A C atom (in C3H9Si; bonded to 3 H and Si; one of 3 alike) of the adsorbed product of the step SiHMe3 → SiMe3* + H* on adsorbate-free Co(0001) (adsorbed at an areal density of 1.19/nm²) was studied in RPBE ΔSCF on r2SCAN+rVV10 geometries (remark: not checked against measurements; the product may have lower forms), where its core-level C 1s binding-energy shift (relative to C bonded to 3 H and Si in gaseous SiHMe3, after adding the adsorbate-free surface's work function) equals -1.66 eV.